Simulation summary

| Formula | Space group | System | Functional | Result |
|---|---|---|---|---|
| Sr2Bi (100) surface | I4/mmm | 5.0 Å thin film | PBE+D3 | electron affinity (EA) 1.90 eV |
| ZrTe2 | P-3m1 | atomically thin sheet, number of layers: 1 | r²SCAN | density of states within about 0.2 eV of the Fermi energy 0.285 states/eV per atom |
| Zn4SeS3 | P-43m | - | RPBE | enthalpy of mixing ΔH_mix from the F-43m end members ZnS and ZnSe 7.790 meV atom⁻¹ |
| CdS | I-4m2 | neutral Li_i, -0.5% biaxial (001) strain, 32-atom supercell, S-rich conditions | SevenNet-0 (machine-learned potential) | E_f -1.52 eV |
| KMgZn3AsO3 | Amm2 | - | PBE | average bond length from Mg to its 2 closest atoms 1.939 angstrom |
| YNi2B2C | I4/mmm | neutral V_B, 30-atom host supercell | PBEsol | mean outward relaxation of the nearest neighbours around the defect -0.208 angstrom; largest host-atom relaxation distance 0.208 angstrom |
| ordered ScTa0.5Nb0.5O4 | I-4 | - | MACE-MPA-0 (machine-learned potential) | V/N 11.3 A^3/atom |
| MgSiP2O8 | Amm2 | neutral O interstitial, 24-atom cell, from the pure elements | PBEsol | E_f 2.67 eV |